DFT results

monoclinic Si2GeO6 [C2] was studied in r²SCAN, where its SiO2–GeO2 mixing energy (P3221 endmembers as reference) equals 10.22 meV/atom.